Calculated properties

| crystal | functional | atomic charge of Cr in the first reactant from Hirshfeld population analysis [e] | separation between the H and I atoms of the second reactant's reacting bond [Å] | BO_Mayer(H–I) of the reacting bond in reactant 2 |
|---|---|---|---|---|
| addition reaction CrO2Cl2 + HI → CrO(OH)Cl2I in the gas phase | ωB97X-D3(BJ) | 0.70 | 1.61 | 0.99 |